With B3LYP, of the electrons alone, at long wavelengths, we obtain for CuAlTe2 [I-42d] a birefringence of 0.001 and a refractive index of 2.750. In the lab, it shows a refractive index of 3.3 (chalcopyrite).